First-principles data

R-3m RbHoO2(0001) on I-42d MgGeP2(100), fit 2 by r²SCAN+rVV10 with HSE06 band edges (remark: 4f levels left out) -> E$_{v}$(RbHoO$_{2}$) - E$_{v}$(MgGeP$_{2}$) 0.159 eV, E$_{c}$(RbHoO$_{2}$) - E$_{c}$(MgGeP$_{2}$) 3.14 eV
MgSiAs$_{2}$(101)/PbSe(100) stack by r²SCAN+rVV10 with HSE06 band edges -> E$_{v}$(MgSiAs$_{2}$) - E$_{v}$(PbSe) -0.0957 eV, E$_{c}$(MgSiAs$_{2}$) - E$_{c}$(PbSe) 1.35 eV
NbO$_{2}$(100)/WSe$_{2}$(0001) stack by r²SCAN+rVV10 with HSE06 band edges -> E$_{v}$(NbO$_{2}$) - E$_{v}$(WSe$_{2}$) -0.150 eV, E$_{c}$(NbO$_{2}$) - E$_{c}$(WSe$_{2}$) -0.0486 eV
InGaSb$_{2}$(001) [zincblende (100)]/BaAgP(10$\bar{1}$0) stack by r²SCAN+rVV10 with HSE06 band edges -> E$_{v}$(InGaSb$_{2}$) - E$_{v}$(BaAgP) 0.0855 eV, E$_{c}$(InGaSb$_{2}$) - E$_{c}$(BaAgP) -0.537 eV
CaNb$_{2}$O$_{6}$(110)/KF(100) stack by r²SCAN+rVV10 with HSE06 band edges -> E$_{v}$(CaNb$_{2}$O$_{6}$) - E$_{v}$(KF) 1.36 eV, E$_{c}$(CaNb$_{2}$O$_{6}$) - E$_{c}$(KF) -1.75 eV
WTe$_{2}$(001) on LaSb$_{5}$O$_{12}$(10$\bar{1}$1) by r²SCAN+rVV10 with HSE06 band edges (remark: this method failed a lab check: a barrier's change between two metals on one substrate) -> n-type SBH 3.12 eV, p-type SBH 1.59 eV
Be$_{2}$Ge$_{2}$AsP$_{3}$ (C2) by HSE06 with spin-orbit coupling where it matters, at 300 K -> density of states effective mass for electrons m$_{de}$ with the HSE06 hybrid functional 0.61 m_0
In$_{2}$S$_{3}$(001) on a Si(100) substrate by r²SCAN+rVV10 -> separation work 1.30 J m⁻², minimum distance across the interface d$_{min}$ 2.15 Å, interface dipole potential -0.180 eV
ZrO$_{2}$($\bar{1}$11) (baddeleyite type)/Pt(001) interface by r²SCAN+rVV10 (remark: this method failed a lab check: a work of adhesion's change between two substrates) -> ideal work of separation (W$_{sep}$) 1.39 J m⁻², adhesion work (no more than twice the surface energy of the metal) 1.39 J m⁻², wetting angle 116 deg
Fm-3m Rh(100) on Fd-3m ZnGa2O4(100) by r²SCAN+rVV10 with HSE06 band edges (remark: this method failed a lab check: a barrier's change between two metals on one substrate) -> n-type SBH 0.976 eV, p-type SBH 3.44 eV
Co$_{2}$MnSn(100) on a cubic TaN(100) substrate by r²SCAN+rVV10 -> separation work 5.05 J m⁻², minimum distance across the interface d$_{min}$ 1.96 Å, contact potential V$_{c}$ 1.22 eV
CaIr$_{2}$P$_{2}$(0001) on a BP(111)B substrate by r²SCAN+rVV10 -> separation work 2.42 J m⁻², minimum distance across the interface d$_{min}$ 2.21 Å, interface dipole potential -1.31 eV
Rb$_{2}$Se(111) on a MgAl$_{2}$O$_{4}$(111) substrate, lattice match 2 by r²SCAN+rVV10 -> separation work 1.54 J m⁻², minimum distance across the interface d$_{min}$ 2.43 Å, interface dipole potential -1.59 eV
Pt(111) on a Li$_{3}$As(0001) substrate by r²SCAN+rVV10 -> minimum distance across the interface d$_{min}$ 2.28 Å, interface dipole potential 3.65 eV
AgAlSe$_{2}$(101) on a Bi$_{2}$O$_{2}$Te(103) substrate by r²SCAN+rVV10 -> separation work 0.867 J m⁻², minimum distance across the interface d$_{min}$ 1.76 Å, interface dipole potential 1.51 eV
Pr(0001) on InOF(100) by r²SCAN+rVV10 with HSE06 band edges (remark: this method failed a lab check: a barrier's change between two metals on one substrate; 4f levels left out) -> n-type SBH -0.632 eV, p-type SBH 3.77 eV
Pnma SrRuO3(100) on F-43m BP(110) by r²SCAN+rVV10 with HSE06 band edges (remark: this method failed a lab check: a barrier's change between two metals on one substrate) -> n-type SBH 1.39 eV, p-type SBH 0.564 eV
vertical ZrSeS/ZrS$_{2}$ heterostructure of monolayers by r²SCAN+rVV10 -> interlayer adhesion energy 13.5 meV/Å², vertical distance between the layers 3.30 Å, interface dipole energy -0.00770 eV
Cu$_{2}$ZnSiS$_{4}$(110) on a HfSiO$_{4}$(110) substrate by r²SCAN+rVV10 -> separation work 0.533 J m⁻², minimum distance across the interface d$_{min}$ 2.04 Å, interface dipole potential 0.199 eV
PbZrO$_{3}$(001) on a cubic CdS(100) substrate by r²SCAN+rVV10 -> separation work 1.02 J m⁻², minimum distance across the interface d$_{min}$ 2.18 Å, interface dipole potential 0.0278 eV
amorphous SiO$_{2}$/HfO$_{2}$ stack with a layer of tungsten oxide by r²SCAN (remark: a learned potential made the glass) -> per-cation energy referenced to the corresponding crystalline oxide 0.203 eV
amorphous Ti0.8Nb0.2O2.1 on GaN by r²SCAN with hybrid band edges (remark: a learned potential made the glass; this method failed a lab check: barrier for electrons) -> E$_{c}$(Ti$_{0.8}$Nb$_{0.2}$O$_{2.1}$) - E$_{c}$(GaN) 0.697 eV
SrTa$_{2}$O$_{6}$(001)/CuGaSe$_{2}$(110) stack by r²SCAN+rVV10 with HSE06 band edges -> E$_{v}$(SrTa$_{2}$O$_{6}$) - E$_{v}$(CuGaSe$_{2}$) -2.84 eV, E$_{c}$(SrTa$_{2}$O$_{6}$) - E$_{c}$(CuGaSe$_{2}$) 0.598 eV
η-Hf$_{3}$N$_{2}$ (R$\bar{3}$m) by r²SCAN -> magnetization M 0.00 Bohr magnetons per atom